{"formula": "cubic yttrium(III) oxide", "case": "vacancy-Ca pair (Va_{O}–Ca_{Y}), charge +1, on the Y site with 6 O at 2.28 Å, atom: Y with 5 O at 2.16 to 2.28 Å, 2.5 Å from the defect", "xc": "r²SCAN ΔSCF", "remark": "such values missed their lab check, which had only other elements", "Y 3d binding energy shift with respect to the corresponding site in the pristine bulk [eV]": 0.46, "Y 3d core-level shift with respect to the site-averaged pristine bulk value [eV]": 0.44, "Y 3d BE shift due to initial-state effects, relative to the same lattice site in the pristine bulk [eV]": 0.52, "screening contribution to the Y 3d binding-energy shift with respect to the corresponding site in the pristine crystal [eV]": -0.06}